Computed values

dimerized Si(100)-(2×1) with one terminal Si-H bond per dimer atom, etch step (*Si)2(*SiH)SiH + I(g) → (*Si)2(*SiH)Si• + HI(g) (I• taking H), lateral cell size: 1.18 nm² by r2SCAN+rVV10 (remark: the saddle covers only part of the step; so low a frequency is only rough) → transition-state imaginary frequency ν‡ (lower limit) 35 1/cm
α-quartz SiO2(0001) with 9.7 F per nm², etch step (*O)SiF3 + HF(g) + HF(g) → *OH + HF(g) + SiF4(g) (HF breaking the last Si-O back bond, with a second HF as the proton's relay; once the site has reacted with 1 HF), 1.44 nm² cell by r2SCAN+rVV10 (remark: the saddle covers only a later part of the step) → transition-state imaginary frequency ν‡ (lower limit) 212 1/cm